| crystal | system | theory | remark | result |
|---|---|---|---|---|
| regular bond between Si and O near the interface of HfO2/SiO2 on Si0.75Ge0.25(001) under strain to Si | 0.5 Å into the amorphous SiO2 from interface 1, the upper (001) face of Si0.75Ge0.25 against SiO2, total charge 0, reaction: Si-O + NH3 → Si-NH2 + H-O | HSE06 | one path at one site in one model; the molecule starts bonded to another atom; may include a change elsewhere in the stack; not checked against measurements | ΔEIS vs. neutral site + NH3(g) -1.70 eV |
| an O vacancy near the interface of SiO2 on Si(001) | 0.0 Å into the Si from interface 1, total charge 0, reaction: Si-Si + NH3 → Si-NH2 + H-Si | RPBE | one path at one site in one model; the bonds that change differ from those named; may include a change elsewhere in the stack; not checked against measurements | ΔEIS vs. neutral site + NH3(g) 0.50 eV; relative energy of the final state (zero: separated neutral site and NH3 gas molecule) 1.26 eV |